We ran rev-vdW-DF2 on SiH3Cl adsorbed on Si-terminated NbSi2(10-12) precovered with 3.9 N(CH3)2 per nm² (1.53 nm² cell) (remark: an adsorbed state may be short-lived) and found that its length of the Si–H bond in the adsorbed state is 1.49 Å and its length of the Si–Cl bond in the adsorbed state is 2.08 Å.